DFT results

Calculations on orthorhombic Ca3Ga3Si2 [Cmcm, #63] with DFT (r2SCAN) (remark: metallic, and in good metals electrons carry most of the heat) yield a ratio of bulk modulus to shear modulus of 1.41, a vl of 5.45 km s⁻¹, a transverse speed of sound of 3.29 km s⁻¹, an average acoustic velocity of 3.64 km s⁻¹, a T_Debye of 383 K and a glass limit of κ_lat of 0.84 W/(m K).
With DFT (r2SCAN), we obtain for Mg2InGe [P21/m] (remark: metallic, and in good metals electrons carry most of the heat) a ratio of bulk modulus to shear modulus of 2.27, a vl of 4.21 km s⁻¹, a transverse speed of sound of 2.22 km s⁻¹, an average acoustic velocity of 2.48 km s⁻¹, a T_Debye of 266 K and a glass limit of κ_lat of 0.62 W/(m K).
With DFT (r2SCAN), we obtain for orthorhombic TiIr2Al8 [Immm, #71] (remark: metallic, and in good metals electrons carry most of the heat) a ratio of bulk modulus to shear modulus of 1.58, a vl of 6.40 km s⁻¹, a transverse speed of sound of 3.75 km s⁻¹, an average acoustic velocity of 4.16 km s⁻¹, a T_Debye of 498 K and a glass limit of κ_lat of 1.3 W/(m K).
With DFT (r2SCAN), we obtain for BaTa2O6 [P-31m] a ratio of bulk modulus to shear modulus of 2.47, a vl of 4.61 km s⁻¹, a transverse speed of sound of 2.37 km s⁻¹, an average acoustic velocity of 2.65 km s⁻¹, a T_Debye of 315 K and a glass limit of κ_lat of 0.83 W/(m K).
Calculations on triclinic trivanadium pentoxide [P-1, #2] with r²SCAN+U yield a ratio of bulk modulus to shear modulus of 2.28, a vl of 8.44 km s⁻¹, a transverse speed of sound of 4.44 km s⁻¹, an average acoustic velocity of 4.96 km s⁻¹, a T_Debye of 679 K and a glass limit of κ_lat of 2.0 W/(m K).
Calculations on C16H14BN6Tl [P21] with r²SCAN+rVV10 yield a ratio of bulk modulus to shear modulus of 3.52, a vl of 2.89 km s⁻¹, a transverse speed of sound of 1.31 km s⁻¹, an average acoustic velocity of 1.48 km s⁻¹, a T_Debye of 202 K and a glass limit of κ_lat of 0.65 W/(m K).
With DFT (r2SCAN), we obtain for Al3CrS6 [R3] a ratio of bulk modulus to shear modulus of 1.53, a vl of 6.96 km s⁻¹, a transverse speed of sound of 4.11 km s⁻¹, an average acoustic velocity of 4.56 km s⁻¹, a T_Debye of 521 K and a glass limit of κ_lat of 1.2 W/(m K).
With DFT (r2SCAN), we obtain for tetragonal praseodymium oxide bromide [P4/nmm, #129] a ratio of bulk modulus to shear modulus of 1.46, a vl of 3.26 km s⁻¹, a transverse speed of sound of 1.95 km s⁻¹, an average acoustic velocity of 2.16 km s⁻¹, a T_Debye of 231 K and a glass limit of κ_lat of 0.51 W/(m K).
With DFT (r2SCAN), we obtain for tetragonal K3NiO2 [P42/mnm, #136] a ratio of bulk modulus to shear modulus of 2.35, a vl of 4.43 km s⁻¹, a transverse speed of sound of 2.31 km s⁻¹, an average acoustic velocity of 2.58 km s⁻¹, a T_Debye of 278 K and a glass limit of κ_lat of 0.66 W/(m K).
With DFT (r2SCAN), we obtain for orthorhombic BaPd5Ga2 [Immm, #71] (remark: metallic, and in good metals electrons carry most of the heat) a ratio of bulk modulus to shear modulus of 2.52, a vl of 4.10 km s⁻¹, a transverse speed of sound of 2.09 km s⁻¹, an average acoustic velocity of 2.34 km s⁻¹, a T_Debye of 264 K and a glass limit of κ_lat of 0.66 W/(m K).
With DFT (r2SCAN), we obtain for Ca3YIn4 [P4/mmm] (remark: metallic, and in good metals electrons carry most of the heat) a ratio of bulk modulus to shear modulus of 1.81, a vl of 3.85 km s⁻¹, a transverse speed of sound of 2.17 km s⁻¹, an average acoustic velocity of 2.42 km s⁻¹, a T_Debye of 238 K and a glass limit of κ_lat of 0.50 W/(m K).
With r²SCAN+rVV10, we obtain for monoclinic ZrTeS2 [P21/m, #11] a ratio of bulk modulus to shear modulus of 1.65, a vl of 3.80 km s⁻¹, a transverse speed of sound of 2.20 km s⁻¹, an average acoustic velocity of 2.45 km s⁻¹, a T_Debye of 255 K and a glass limit of κ_lat of 0.56 W/(m K).
With DFT (r2SCAN), we obtain for orthorhombic BaCo2Ga5 [Immm, #71] (remark: metallic, and in good metals electrons carry most of the heat) a ratio of bulk modulus to shear modulus of 1.42, a vl of 4.15 km s⁻¹, a transverse speed of sound of 2.50 km s⁻¹, an average acoustic velocity of 2.76 km s⁻¹, a T_Debye of 310 K and a glass limit of κ_lat of 0.72 W/(m K).
Calculations on orthorhombic EuCo2Ga3 [Cmcm, #63] with DFT (r2SCAN) (remark: metallic, and in good metals electrons carry most of the heat) yield a ratio of bulk modulus to shear modulus of 1.82, a vl of 4.51 km s⁻¹, a transverse speed of sound of 2.54 km s⁻¹, an average acoustic velocity of 2.83 km s⁻¹, a T_Debye of 329 K and a glass limit of κ_lat of 0.82 W/(m K).
With r²SCAN+rVV10, we obtain for C14H14CdCl2N2O4 [P-1] a ratio of bulk modulus to shear modulus of 2.64, a vl of 3.69 km s⁻¹, a transverse speed of sound of 1.85 km s⁻¹, an average acoustic velocity of 2.07 km s⁻¹, a T_Debye of 284 K and a glass limit of κ_lat of 0.87 W/(m K).
With DFT (r2SCAN), we obtain for orthorhombic Ta2NbO7F [Cmmm, #65] a ratio of bulk modulus to shear modulus of 2.01, a vl of 7.52 km s⁻¹, a transverse speed of sound of 4.12 km s⁻¹, an average acoustic velocity of 4.59 km s⁻¹, a T_Debye of 596 K and a glass limit of κ_lat of 1.7 W/(m K).